First-principles data

[LDA] wz-GaN with a cation-site Sc concentration of 16.7%, (0001) monodomain film, in-plane biaxial strain -3%, a single quasi-random Ga₄₀Sc₈N₄₈ configuration (remark: the same calculation in r2SCAN+rVV10 missed its lab check): piezoelectric constant d33,f of a clamped film (along its normal) = 1.52 pm/V
[PBEsol] La-doped polar orthorhombic HfO₂ (Pca2₁) with La on 6.25% of cation sites and charge-compensating vacancies on 1.56% of O sites, single-domain (111) epitaxial film at -1% in-plane biaxial strain, single Hf₃₀La₂O₆₃ SQS, 1 ∥ long axis, 3 ∥ polarization defined relative to the fluorite phase (remark: not checked against measurements): piezoelectric constant d33,f of a clamped film (along its normal) = -3.84 pm/V
[PBEsol] Ba-doped polar orthorhombic HfO₂ (Pca2₁) with Ba on 3.12% of cation sites and charge-compensating vacancies on 1.56% of O sites, single-domain (001) epitaxial film at -3% in-plane biaxial strain, single Hf₃₁BaO₆₃ SQS, 1 ∥ long axis, 3 ∥ polarization defined relative to the fluorite phase (remark: not checked against measurements; functionals disagree widely): piezoelectric constant d33,f of a clamped film (along its normal) = -1.39 pm/V
[r²SCAN+rVV10] Hf₀.₅Zr₀.₅O₂ (Pca2₁), single-domain (111) epitaxial film at -3% in-plane biaxial strain, single Hf₁₆Zr₁₆O₆₄ SQS, 1 ∥ long axis, 3 ∥ polarization defined relative to the fluorite phase (remark: not checked against measurements): piezoelectric constant d33,f of a clamped film (along its normal) = -3.88 pm/V
[r²SCAN+rVV10] polar orthorhombic (Pca21) HfO2 with Al on 12.5% of the cation sites and compensating vacancies on 3.12% of the O sites, with the dopants filling adjacent cation planes in turn, normal to the polar phase's c axis, stress-free, Hf28Al4O62 cell, single domain, axis 1 the long one and 3 along the polarization as counted from fluorite (remark: not checked against measurements): piezoelectric constant d33,f of a clamped film (along c) = -2.86 pm/V
[r²SCAN+rVV10] (Mg, Ta)-codoped w-AlN with Mg on 16.7% and Ta on 8.33% of cation sites, (0001) monodomain film, in-plane biaxial strain -3%, a single quasi-random Al₃₆Mg₈Ta₄N₄₈ configuration (remark: this method missed its lab check): piezoelectric constant d33,f of a clamped film (along its normal) = 3.10 pm/V
[LDA] (Ca, Zr)-codoped w-GaN with Ca on 8.33% and Zr on 8.33% of cation sites, (0001) monodomain film, in-plane biaxial strain +2%, a single quasi-random Ga₄₀Ca₄Zr₄N₄₈ configuration (remark: the same calculation in r2SCAN+rVV10 missed its lab check): piezoelectric constant d33,f of a clamped film (along its normal) = 6.11 pm/V
[LDA] Pca2₁ ZrO₂ with La on 6.25% and Nb on 6.25% of the cation sites, single-domain (001) epitaxial film at 0% in-plane biaxial strain, single Zr₂₈La₂Nb₂O₆₄ SQS, 1 ∥ long axis, 3 ∥ polarization defined relative to the fluorite phase (remark: not checked against measurements): piezoelectric constant d33,f of a clamped film (along its normal) = -5.93 pm/V
[PBEsol] oxygen-doped wurtzite AlN (6.25% of the anion sites) with 2.08% compensating cation vacancies, (0001) film at -1% biaxial strain, Al47N45O3 cell, single domain (remark: the same calculation in r2SCAN+rVV10 missed its lab check): piezoelectric constant d33,f of a clamped film (along its normal) = 3.77 pm/V
[r²SCAN+rVV10] polar orthorhombic (Pca21) HfO2 with Gd on 6.25% of the cation sites and compensating vacancies on 1.56% of the O sites, (111) film at -1% biaxial strain, one quasi-random Hf30Gd2O63 cell, single domain, axis 1 the long one and 3 along the polarization as counted from fluorite (remark: not checked against measurements): piezoelectric constant d33,f of a clamped film (along its normal) = -2.63 pm/V
[PBEsol] Ca-doped polar orthorhombic ZrO₂ (Pca2₁) with Ca on 9.38% of cation sites and charge-compensating vacancies on 4.69% of O sites, fully relaxed (zero stress), one Zr₂₉Ca₃O₆₁ SQS realization, single ferroelectric domain, Voigt axes 1 ∥ long lattice vector and 3 ∥ P counted from fluorite (remark: not checked against measurements; the polar phase is strongly distorted; functionals disagree widely): piezoelectric constant d33,f of a clamped film (along c) = -2.25 pm/V
[LDA] wz-ZnO with a cation-site Mg concentration of 33.3%, (0001) monodomain film, in-plane biaxial strain +2%, a single quasi-random Zn₃₂Mg₁₆O₄₈ configuration (remark: the same calculation in r2SCAN+rVV10 missed its lab check): piezoelectric constant d33,f of a clamped film (along its normal) = 12.07 pm/V